First-principles data

crystal  system  functional  remark  result
adsorbed NH2 on the (10-15) surface of ruthenium  1.35 nm² cell  rev-vdW-DF2  -  work function at a coverage of 8.9 per nm² 2.56 eV; q_Bader per adsorbate (average, 8.9 nm⁻²) -0.39 e; work function at a coverage of 10.3 per nm² 2.43 eV; q_Bader per adsorbate (average, 10.3 nm⁻²) -0.39 e; work function at a coverage of 11.8 per nm² 2.48 eV; q_Bader per adsorbate (average, 11.8 nm⁻²) -0.38 e
NMe3 adsorbed on W(110), with half a layer of O in threefold hollows (2×1)  coverage 0.88 per nm², intact  rev-vdW-DF2  not checked against measurements  adsorption energy E_ads (negative = exothermic) -0.85 eV
gaseous ZrCl4(OH2)  -  PBE0-D3(BJ)  -  electric dipole moment 4.37 D; HOMO level -9.07 eV; theoretical HOMO-LUMO separation 6.61 eV; ZPE 78.6 kJ/mol; absolute entropy at 298 K (standard state) 432 J/(mol K); strongest IR band position (harmonic) 432 cm⁻¹
gaseous MoCpCl(CO)3  name: tricarbonylchloro(cyclopentadienyl)molybdenum  ωB97M-V//ωB97X-D3(BJ)  -  cation relaxation energy (E_relaxed − E_neutral geometry) -0.55 eV; energy change of the anion on relaxation from the neutral geometry -0.85 eV